Compound, Symmetry, System, Theory, Remark, Result
WSi2, I4/mmm, "C11b structure, [001] tension at a constant hydrostatic pressure of 4 GPa, other stress components relaxed, stress and strain relative to the hydrostatic state", r2SCAN, -, strain enthalpy (at 1% tensile strain) 2.3 meV/atom; strain enthalpy (at 2.5% tensile strain) 13.8 meV/atom; strain enthalpy (at 5% tensile strain) 51.1 meV/atom; strain enthalpy (at 7.5% tensile strain) 106.0 meV/atom
monoclinic ZrO2, P21/c, "interstitial O, charge +1, spin 1/2, about C1 symmetry, nucleus: Zr with 7 O at 2.07 to 2.27 Å, 3.25 Å from the atom with the most spin", r2SCAN on HSE06 geometries, this charge is never the stable one; the isotropic part lacks core polarization; in a test radical the isotropic part was over 25% off the all-electron value, axial ⁹¹Zr hyperfine coupling b (A∥ = a + 2b) -0.44 MHz